| formula | space group | case | functional | remark | result | measured |
|---|---|---|---|---|---|---|
| Ba2PF | R-3m | - | r2SCAN+rVV10 | - | volume 28.1 Å³/atom | - |
| Ba2OsO6 | P-3m1 | - | r2SCAN meta-GGA | - | elongation of the equilibrium shape 1; flatness of the equilibrium shape 1.4; share of the equilibrium shape on its main form of face 49 %; mean surface energy of the equilibrium shape 0.55 J/m²; formation energy of a 5 nm particle -2.058 eV per atom; sphericity of the equilibrium shape 0.90 | - |
| CuBS2 | P21/c | H_{i} defect | the study of a defect (r2SCAN+rVV10, against HSE06's band edges) | - | formation energy of interstitial H⁺ at the valence-band top 0.53 eV; defect's formation energy in mid-gap, under the growth that favours it 0.69 eV | - |
| MgRh2Ga | P63/mmc | - | r2SCAN meta-GGA | - | density 7.93 g/cm³; energy above competing phases 273 meV/atom; cohesive energy 4.32 eV/atom; states at Fermi level 0.79 per eV per atom | - |
| NaTi12B6O6N6 | P-62m | - | r2SCAN meta-GGA | - | formation energy -2.05 eV/atom | - |
| Ti5Fe2Ru8Sn2Si3 | C2/m | - | mBJ | - | calculated excess of the least direct gap over the band gap in mBJ 0.11 eV | - |
| HfTi2Ru3 | P-3m1 | - | r2SCAN meta-GGA | - | magnetic moment 0.00 μB/atom | - |
| Ca5Sn2 | Cccm | - | HSE06 hybrid DFT | - | calculated least direct gap 0.48 eV; calculated band gap with spin-orbit coupling 0.09 eV | - |
| ZnIn2GeN4 | Pc | - | HSE06 hybrid DFT | - | calculated least direct gap 1.63 eV; calculated band gap with spin-orbit coupling 1.63 eV | - |
| MoNi20Zn2B6 | Fm-3m | (111) facet | r2SCAN meta-GGA | - | adsorption energy of whole H2O in r2SCAN -0.74 eV | - |
| CsGaAl2As2Te2 | I-4m2 | (001) facet | band alignment in G0W0 (on r2SCAN's bands) | - | ionisation energy by G0W0 2.06 eV; electron affinity by G0W0 -0.21 eV | - |
| SnP4O11 | C2/m | - | r2SCAN+rVV10 | - | hole self-trapping energy 1.23 eV; depth of the self-trapped hole's level 2.70 eV | - |
| rock-salt tantalum monocarbide | - | - | r2SCAN meta-GGA | - | shear modulus 232 GPa; Young's modulus 567 GPa | shear modulus = 220 GPa (B1, 300 K), Young's modulus = 560 GPa |
| Ti5B6 | Cmmm | - | r2SCAN meta-GGA | - | formation energy -0.95 eV/atom | - |
| Rb2TeCl4 | I4/mmm | - | HSE06 hybrid DFT | - | calculated least direct gap 3.19 eV; calculated band gap with spin-orbit coupling 3.09 eV | - |
| CuPt3O4 | Cmmm | - | r2SCAN meta-GGA | - | formation energy -0.55 eV/atom | - |
| zinc-blende AlP | F-43m | (110) surface | HSE06, as a correction to r2SCAN+rVV10 | - | ionisation energy by HSE06 6.19 eV; electron affinity by HSE06 3.92 eV | - |
| Zn38PtGeTe40 | Pm | - | r2SCAN+rVV10 | - | magnetic moment 0.00 μB/atom | - |
| ordered Zr0.25Ti0.75N | Pm-3m | V_{N}^0 defect | r2SCAN meta-GGA | - | change of the net moment by a vacancy 0.00 μB | - |
| BaSnSeS | P21/c | - | r2SCAN+rVV10 | - | formation energy -1.50 eV/atom | - |
| Mg23HgN16 | P1 | (100) surface | r2SCAN meta-GGA | - | surface energy 1.42 J/m2 | - |
| vanadium monoxide (VO) | Cmcm | - | r2SCAN+U | - | formation energy -2.09 eV/atom | VO (face-centred cubic, Fm-3m): formation enthalpy = -431.8 kJ/mol (298 K) |
| Ba2ZnAlF9 | Pnma | - | r2SCAN meta-GGA | - | density 4.95 g/cm³; energy above competing phases 5 meV/atom; cohesive energy 5.08 eV/atom | - |
| PdZrTe2 | R-3m | - | r2SCAN meta-GGA | - | volume 24.7 Å³/atom | - |
| Sr7Ag24CuF48 | Pm | - | r2SCAN meta-GGA | - | formation energy -1.99 eV/atom | - |
| HoNi4Au | F-43m | (111) facet | r2SCAN meta-GGA | on the Ni side of (111), nearest to Ni | barrier to splitting adsorbed NH3 in r2SCAN 0.60 eV; energy of NH3's fragments side by side in r2SCAN -1.46 eV; transition-state energy for splitting NH3 in r2SCAN -0.03 eV | - |
| CdGa32Al3N36 | P3m1 | - | r2SCAN meta-GGA | - | shear modulus 106 GPa; Young's modulus 269 GPa | - |
| ordered Hg0.5Cd0.5Ge0.5Si0.5P2 | I-4 | - | r2SCAN meta-GGA | - | density 5.12 g/cm³; cohesive energy 3.10 eV/atom | - |
| Cu2MgGeSe4 | I-4 | - | HSE06 hybrid DFT | - | calculated least direct gap 1.30 eV | - |
| Hf3GeO8 | P-43m | no spin | r2SCAN meta-GGA | - | volume 10.6 Å³/atom | - |
| TaPt3 | Pmmn | (101) facet | r2SCAN meta-GGA | - | surface energy 2.40 J/m2 | - |
| Mo5OsSi12 | C2/m | - | r2SCAN meta-GGA | - | shear modulus 171 GPa; Young's modulus 408 GPa | - |